DFT results

YVSi (Pnma); DFT (r2SCAN); net magnetization: 0.0 μB/atom